Simulation summary

FeSi-type RuSi (space group P213) / DFT (PBE) / bulk elastic modulus: 206 GPa
InY2ScO6 (space group R3) / r2SCAN meta-GGA / calculated lowest direct band-gap energy E_dir: 4.628 eV
SiSn (space group P63mc) / r2SCAN+rVV10 / V/N: 27.1 A^3/atom
NaAgSe (space group P4/nmm), +1.5% biaxial strain in the (001) plane, other dimensions held / r2SCAN meta-GGA / calculated E_g: 0.51 eV
FeMnY2O6 (space group Fm-3m) / DFT (PBE) / formation energy from the elements: -2.32 eV/atom
TiZrO4 (space group P-4m2) / optB86b-vdW / formation energy from the elements: -3.38 eV/atom [experiment: TiZrO4 (Pbcn): formation enthalpy -2024.1 kJ/mol (298 K)]
Pd5Ge2Si3 (space group C2/m) / DFT (PBEsol) (remark: without LO-TO splitting) / highest phonon wavenumber at q = 0 (without LO–TO splitting): 382 cm⁻¹
Hf2S2SeTe (space group P3m1), cell parameters taken from Mo2S2SeTe / PBE+D3(BJ) / DOS near E_F (about ±0.2 eV): 0.716 states/eV per atom
barium indium niobate (Ba2InNbO6) (space group P4/mmm) / HSE06@PBE / calculated lowest direct band-gap energy E_dir: 3.412 eV
aluminium monoxycarbide (Al2CO) (space group P-6m2), under 9 GPa pressure / DFT (PBEsol) / length of lattice vector a: 3.395 Å / unit-cell parameter c: 4.018 Å / calculated density: 3.393 g/cm³ / mean nearest-neighbour distance: 1.960 Å / shortest Al nearest-neighbour distance: 1.960 Å / longest Al bond length in the first coordination shell: 2.009 Å [experiment: Al2CO (wurtzite type, P63mc) at ambient pressure: density 3.09 g/cm³ (X-ray density, x-ray diffraction)]
δ-hafnium(III) nitride / DFT-LDA / DOS near E_F (about ±0.2 eV): 0.292 states/eV per atom / average v_F: 11.28 10⁵ m/s
Mo3Ta (space group Cmmm) / DFT-LDA / calculated E_g: 0.00 eV
ordered Si0.5Ge0.5 (space group Pm) / r2SCAN meta-GGA / calculated lowest direct band-gap energy E_dir: 0.609 eV
TaHfSe4 (space group C2/m), cell parameters taken from HfVSe4 / PBE+D3(BJ) / mean nearest-neighbour distance: 2.605 Å / average distance from the Ta site to its 6 nearest neighbors: 2.601 Å
SnGe3Se4, sheet, +1.6% biaxial strain in its plane / PBE+SOC / average electron effective mass: 0.22 m0
Ni3Mn3O8 (space group R-3m) / PBE+U / V/N: 10.8 A^3/atom
VNbLi2F6 (space group R3) / PW91 (remark: doubtful) / calculated E_g: 0.44 eV
cesium trifluorozincate (CsZnF3) (space group Pm-3m) / r2SCAN meta-GGA (remark: without LO-TO splitting) / highest phonon wavenumber at q = 0 (without LO–TO splitting): 298 cm⁻¹
tricalcium tungstate (Ca3WO6) (space group R-3), under biaxial strain of +2% in the (0001) plane, other dimensions fixed / r2SCAN meta-GGA (remark: doubtful) / E_strain: 8.697 meV/atom
Bi2ZnBa2 (space group Ibam) / PET-MAD-S 1.6+D3(BJ) (machine-learned potential) / formation energy from the elements: -0.95 eV/atom
NbVP2 (space group P3m1), under 6 GPa pressure / DFT (PBE) / DOS near E_F (about ±0.2 eV): 0.663 states/eV per atom
AlGaAsSb (space group P3m1), +1.6% axial strain along [0001] at fixed cross-section / DFT (PBE) / mean nearest-neighbour distance: 2.562 Å / shortest Sb nearest-neighbour distance: 2.636 Å / longest Sb bond length in the first coordination shell: 2.735 Å
Sc3La4LuSi4 (space group C2/m) / DFT (PBE) / calculated E_g: 0.00 eV
calcite-type vanadium(III) borate (space group R-3c), +0.5% isotropic strain within the (0001) plane / MACE-MPA-0 (machine-learned potential) / E_strain: 0.610 meV/atom / mean in-plane normal stress in the tension-positive convention: 2.082 GPa